Q: What does r2SCAN+rVV10 give for Cu/InSe monolayer with one upper-face Se monovacancy (one Cu atom, no substrate) (remark: not checked against measurements; a trap on the path costs more to leave; from below, a trap on the path costs more to leave; leaving the opening costs more)?
A: The top-to-bottom penetration barrier (Eb) from the as-landed adsorbed state is 0.78 eV and the crossing barrier from the lower face to the upper face, with the landed adatom as initial state is 0.47 eV.

Q: What does rev-vdW-DF2 give for Hf(NH2)(HF)F adsorbed on Hf/N-terminated HfN(100) (remark: the program warned about an electronic state; some starts fell apart, so it may be short-lived)?
A: The nearest-neighbour Hf_ads–N_surf distance is 2.07 Å, the shortest adsorbate-surface Hf-Hf bond length is 3.12 Å, the nearest-neighbour F_ads–Hf_surf distance is 2.29 Å, the nearest-neighbour N_ads–Hf_surf distance is 2.33 Å, the maximum Hf-F bond length within the adsorbate is 2.39 Å and the F–H bond length in the adsorbate is 0.97 Å.